Calculated properties

When Mg4As2O [I4/mmm] is calculated with MS-PBEl, the average electron effective mass is 0.28 m0.
We ran DFT-HSE06 on WVSi4 [P4/nmm] and found that its density of states N(E) averaged over approximately E_F ± 0.4 eV is 0.233 states/eV per atom.
When Hf8Rh2AgAu [I4/mmm] (-2% biaxial strain in the (110) plane) is calculated with DFT-HSE06, the density of states N(E) averaged over approximately E_F ± 0.4 eV is 0.440 states/eV per atom, the strain energy per atom is 11.04 meV atom⁻¹ and the average in-plane normal stress (+ tensile, − compressive) is -4.398 GPa.
When CaCd7O8 [P3m1] is calculated with DFT-r2SCAN, the harmonic average of the effective mass of holes over crystal directions is 0.426 m0, the VRH shear modulus G is 14.66 GPa, the E_Hill is 41.76 GPa, the elastic stiffness constant C11 is 138.7 GPa and the elastic stiffness constant C12 is 106.8 GPa.
When IrPt3 [P4/mmm] is calculated with DFT-HSE06, the calculated E_g is 0.00 eV.
When Zr2AgCu [P4mm] is calculated with DFT-PBEsol, the mean atomic volume is 18.1 Å3/atom.
When LiLaSTe [P3m1] is calculated with DFT-PBEsol, the compression modulus is 37 GPa.
When Zr4RhIn [P4/mmm] is calculated with DFT-r2SCAN (remark: without LO-TO splitting), the ω_max(Γ) is 221 cm-1.
When F [R-3m] is calculated with DFT (LDA), the mean atomic volume is 11.9 Å3/atom.
We ran DFT-PBEsol on AgGa2S3I [Cm] (remark: doubtful) and found that its one-third of the trace of the high-frequency dielectric tensor is 6.620 and its long-wavelength refractive index n_∞ averaged over polarisation directions is 2.573.
When Pt9Al2Ga [P-3m1] is calculated with mBEEF, the density of states N(E) averaged over approximately E_F ± 0.4 eV is 0.507 states/eV per atom and the energy of mixing ΔE_mix (reference states: Pt3Al and Pt3Ga, both in space group Pm-3m) is 1.853 meV atom⁻¹.
We ran DFT-r2SCAN on CaHgI2 [R-3m] and found that its lattice parameter a is 4.473 Å, its unit cell dimension c is 30.05 Å, its density ρ is 4.730 g/cm³, its mean nearest-neighbour distance is 3.387 Å, its distance from calcium to the closest atom in its first coordination shell is 3.139 Å and its d_max from Ca to its first coordination shell is 3.139 Å.